DFT results

Q: What does r2SCAN give for intermetallic RuGa2 (Fddd) ((100) plane strained biaxially by +1%)?
A: The longest distance from Ru to its first shell of neighbours is 2.737 Å and the strain normal to the (100) plane is -0.648 %.

Task: estimate the r2SCAN result for RuIr5 (Cmmm) (+2% biaxial strain in the (001) plane).
Answer: longest distance from Ru to its first shell of neighbours 2.743 Å and strain normal to the (001) plane -1.544 %

Q: What does PBEsol give for marcasite-type RuN2 (at 3 GPa)?
A: The longest distance from Ru to its first shell of neighbours is 2.076 Å and the change in volume is -0.899 %.